Formula	Symmetry	Method	Result
KMg2InCl6	P4/mmm	r2SCAN+rVV10	ΔE vs. competing phases 25 meV per atom
rhombohedral Al2YLuO6	R3	r2SCAN meta-GGA	ΔE vs. competing phases 49 meV per atom
Na3Sc2O4F	R-3m	r2SCAN meta-GGA	ΔE vs. competing phases 1 meV per atom
Cs2SeS	Pmc21	r2SCAN+rVV10	ΔE vs. competing phases 9 meV per atom
orthorhombic GaCuLa2Si	Cmcm	r2SCAN meta-GGA	ΔE vs. competing phases 18 meV per atom; N(EF) 0.54 per eV per atom
alpha-LaB3O6	-	r2SCAN meta-GGA	ΔE vs. competing phases 2 meV per atom
triclinic VTi4GaO12	P1	r2SCAN+rVV10	ΔE vs. competing phases 27 meV per atom
tetragonal Co2Pr2Si2I	P-4m2	r2SCAN meta-GGA	ΔE vs. competing phases 2 meV per atom; N(EF) 0.39 per eV per atom
tetragonal RuThSi	P4/nmm	DFT (PBE)	ΔE vs. competing phases 4 meV per atom
cubic CuLa	Pm-3m	DFT (PBE)	ΔE vs. competing phases 50 meV per atom
tetragonal SnMgLaF	P4/nmm	r2SCAN meta-GGA	ΔE vs. competing phases 52 meV per atom
hexagonal LaCaSi	P6_3/mmc	r2SCAN meta-GGA	ΔE vs. competing phases 136 meV per atom; N(EF) 0.64 per eV per atom